Simulation summary

1. MoNbS₃Se (P3m1, no. 156): r²SCAN+D3(BJ) (remark: doubtful) electronic DOS in a window of about ±0.4 eV centered on the Fermi energy 0.357 states/eV per atom
2. (0001) ilmenite-type LiNbO₃ surface, 4.7 Å slab: r²SCAN+rVV10 surface energy γ 0.47 J m-2
3. Co₂NiPtSi₄ (Pm, no. 6): GFN1-xTB (tight binding) (remark: doubtful: it relaxed to a cell whose proportions differ from the given one's by over 8%) mean atomic volume 13.6 Å³ per atom
4. Cl₃Cr₂F₃, Co substitutional on Cr (Co_Cr) in a sheet, 25% Co doping: HSE06 hybrid DFT (remark: doubtful) ionisation energy 8.14 eV
5. rock-salt YBi (Fm-3m), neutral Bi vacancy, 32-atom cell, Y-rich: DFT (PBEsol) formation energy 1.04 eV
6. SnTe₄Zr (P2/m, no. 10), neutral Sn self-interstitial (Snᵢ), 24-atom supercell, referenced to the pure elements: r2SCAN meta-GGA (remark: doubtful: it includes the strain energy of another functional's geometry) formation energy 0.39 eV
7. (112̄0) GaInPSb surface (P3m1, no. 156), 6.3 Å slab: r2SCAN meta-GGA ionisation energy 5.29 eV
8. (110) B1 ClLi surface, 5.4 Å slab: DFT (PBEsol) surface energy γ 0.42 J m-2
9. MoReS₂Se₂, freestanding sheet: r2SCAN meta-GGA (remark: doubtful: it includes the strain energy of another functional's geometry) E_form -0.56 eV/atom
10. Hg4ZnSe5 (Cm): PBE0 computed width of the largest electronic gap close to E_F 0.492 eV, computed electronic gap between occupied and empty levels 0.492 eV
11. La2Ni2In (P4/mbm), (101) surface, 6.9 Å film: DFT (PBE) electronic DOS in a window of about ±0.2 eV centered on the Fermi energy 0.702 states/eV per atom
12. Te₂VZr₆ (P6̄2m, no. 189): r2SCAN meta-GGA electronic DOS in a window of about ±0.4 eV centered on the Fermi energy 0.816 states/eV per atom
13. FeSbTa (I4̄m2, no. 119), neutral Ta monovacancy (V_Ta), -0.5% biaxial epitaxial strain on (001) (ordered-phase indexing), 24-atom simulation cell, elemental phases as reference: MACE-MPA-0 (machine-learned potential) formation energy 1.67 eV
14. B₄NP₃, freestanding sheet: DFT (PBE) (remark: doubtful: the cell and its end members may not have kept one structure) mixing enthalpy ΔH_mix with respect to BN and BP in the same 2D structure 259.1 meV/atom
15. (110) S₄SnTi surface (Imma, no. 74), 5.1 Å slab: DFT (PBE) ionisation energy 6.06 eV
16. As₄Be₃La₂ (P6̄m2, no. 187): DFT (PBEsol) E_form -0.54 eV/atom
17. Ge₂MoSi₄W₂ (Fmm2, no. 42), neutral Ge antisite on the Si site (Ge_Si) (next to 4 Ge, 1 Mo, 1 Si and 4 W), 27-atom supercell, referenced to the pure elements: optB86b-vdW (remark: doubtful: it includes the strain energy of another functional's geometry) formation energy 0.63 eV
18. LaBiO2I2 (P4mm), sheet, 1 layer: PBE+D3(BJ) average distance from each atom to its closest neighbor 2.726 Å, thickness between the outermost atoms 6.194 Å, unit cell dimension a 4.070 Å
19. AgAl₂Ni (C2/m, no. 12): DFT (PBE) E_form -0.20 eV/atom
20. MoReS₄ (Pm, no. 6), freestanding sheet, thickness of 2 layers: DFT (PBE) electronic DOS in a window of about ±0.2 eV centered on the Fermi energy 0.485 states/eV per atom
21. (100) MgNb₂O₆ surface (P4̄2₁m, no. 113), 7.1 Å slab: DFT (PBE) conduction band minimum below the vacuum level 4.87 eV
22. hcp Rh (P63/mmc), (0001) surface, 4.4 Å film: PET-MAD-S 1.6 (machine-learned potential) surface energy γ 2.40 J m-2
23. rock-salt NaBr (Fm-3m), (110) surface, 10.6 Å film: PBE+D4 ionisation energy 5.88 eV
24. TiSi (Cmmm), (100) surface, 7.2 Å film: PET-MAD-S 1.6 (machine-learned potential) surface energy γ 1.73 J m-2
25. Co2ZrSi2 (I4/mmm), (100) surface, 5.6 Å film: DFT-LDA (remark: doubtful: it includes the strain energy of another functional's geometry) surface energy γ 3.02 J m-2
26. (112̄0) Al₃As₂P surface (P3m1, no. 156), 7.9 Å slab: PBE+D3 ionisation energy 5.48 eV
27. rutile-type F₂Mg: PBE0@PBE computed E_gap 9.91 eV [observed: band gap = 12.0 eV]
28. CuO₃Sr₂ (Immm, no. 71): DFT (PBEsol) electronic DOS in a window of about ±0.2 eV centered on the Fermi energy 0.117 states/eV per atom
29. MgSe₂Zn (P6₃mc, no. 186): PET-OMAD-S (machine-learned potential) C44 14.68 GPa
30. ZrO2 (Pca21), (100) surface, 10.6 Å film: DFT (PBEsol) ionisation energy 7.14 eV
31. (112̄0) Pb₄SnTe₅ surface (R3̄m, no. 166), 4.5 Å slab: r2SCAN meta-GGA average distance from each atom to its closest neighbor 3.016 Å, distance between the top and bottom atomic planes of the slab 2.401 Å, minimum atomic pair distance r_min 2.943 Å
32. InGa2PAs2 (Cm): HSE06@PBE computed E_gap 1.18 eV